Simulation summary

At the r2SCAN+U level, Mn3(AsO4)2 [P21/c] shows a C11 of 135 GPa, a C12 of 53.8 GPa, a C13 of 82.5 GPa, a C22 of 142 GPa, a C23 of 39.2 GPa and a C33 of 104 GPa.
At the r2SCAN level, KNaSb2O4 [C2] shows a r2SCAN band gap without spin-orbit coupling of 2.38 eV.
At the r2SCAN shifted to the HSE06 gap level, trigonal RbAgCeF6 [P312, #149] shows a n_∞ of 1.50, a clamped-ion dielectric permittivity ε(∞) of 2.24, an optical constant n at 589 nm of 1.53, an optical anisotropy Δn in the long-wavelength limit of 0.063, a birefringence value (Δn) at λ = 589 nm of 0.090 and a ν_d of 15.
At the r2SCAN level, tetragonal SrScMgPt2 [I-4m2, #119] shows a mean Bader charge on strontium atoms of 1.39 e, a mean Bader charge on scandium atoms of 1.52 e, a mean Bader charge on magnesium atoms of 1.50 e and a mean Bader charge on platinum atoms of -2.20 e.
At the r2SCAN level, orthorhombic Ca11Au4In9 [Cmmm, #65] shows a DOS at the Fermi level of 0.44 per eV per atom.
According to r2SCAN, trigonal Eu2ZnCoO2S2 [P3m1, #156] has a Co magnetic moment of -2.04 μB.
At the r2SCAN level, tetragonal Sc2PtSi2 [P4/mbm, #127] shows an absorption cross section per unit volume of a small sphere in water from 400 to 700 nm of 11 μm²/μm³ and an absorption cross section per unit volume of a small sphere in water from 700 to 1350 nm of 4.7 μm²/μm³.
According to r2SCAN+rVV10, CH3EuO7S [P41] has an average atomic basin volume of europium from Bader analysis of 14.7 Å^3, an average atomic basin volume of hydrogen from Bader analysis of 3.0 Å^3, an average atomic basin volume of carbon from Bader analysis of 6.3 Å^3, an average atomic basin volume of sulfur from Bader analysis of 3.3 Å^3 and an average atomic basin volume of oxygen from Bader analysis of 14.7 Å^3.
According to r2SCAN, tetragonal Ca2Zn3Ga4Sn [P-4m2, #115] has a R at λ = 450 nm of 63 %, a R at λ = 550 nm of 58 %, a R at λ = 633 nm of 56 % and a R at λ = 650 nm of 56 %.
According to r2SCAN, reidite-type HfSiO4 has an in-plane (ab) electron effective mass of 4.0 m_0 and an electron effective mass along [001] of 15 m_0.
At the r2SCAN level, monoclinic Li3CeBi2Se6 [C2/m, #12] shows a Ce magnetic moment of 1.02 μB.
According to r2SCAN, MgIrF6 [R-3] has a depth of the opposite-spin VBM below the overall VBM of 0.29 eV and an opposite-spin CBM relative to the overall CBM of 2.61 eV.
According to r2SCAN, rhombohedral Ra4ScWReO12 [R3m, #160] has a volume per atom of 14.9 Å³ per atom.
At the r2SCAN level, trigonal CaScPt2Zn2 [P-3m1, #164] shows a mean Bader charge on calcium atoms of 1.44 e, a mean Bader charge on scandium atoms of 1.65 e, a mean Bader charge on platinum atoms of -1.60 e and a mean Bader charge on zinc atoms of 0.06 e.
According to r2SCAN, the 121Sb Mössbauer spectrum of Ba3SrSb2O9 [P-1] has a mean IS (vs. InSb) of 7.64 mm/s.
According to HSE06, C22H46N6S2 [P-1] has a calculated smallest direct band-gap energy E_g,dir of 5.20 eV and a bandgap calculated with spin–orbit coupling (SOC) of 5.18 eV.